r2SCAN molecular dynamics predicts that the recoil ejection of SiCl from the surface of Si(110), with one H on each top Si atom, then modified (added HCl: 0.8 per nm²) (kick along the outward normal to the group SiCl as a whole, which has 3 Si-Si bonds to the surface and whose Si lies 2.59 Å below the highest atom, 1.25 nm² cell at 0 K, one trajectory after a recoil of 10.49 eV) has an attractive force drawing SiCl back to the surface after 9.31 fs of 3.02 eV/Å, an attractive force drawing SiCl back to the surface after 19.17 fs of 3.96 eV/Å, an attractive force drawing SiCl back to the surface after 31.51 fs of 4.05 eV/Å, an attractive force drawing SiCl back to the surface after 43.43 fs of 3.80 eV/Å, an attractive force drawing SiCl back to the surface after 61 fs of 2.39 eV/Å and an attractive force drawing SiCl back to the surface after 83 fs of 2.18 eV/Å.